1. monoclinic SrCa2PbBr8 in P2/m: r2SCAN+rVV10 conduction-band density-of-states effective mass 5.7 m0, effective DOS Nc (T = 300 K) 3.4e+20 per cm³, energy offset of the second conduction band from the first 0.04 eV, hole effective mass 1.2 m0, mdh* 1.3 m0, effective density of states in the valence band at 300 K 3.6e+19 per cm³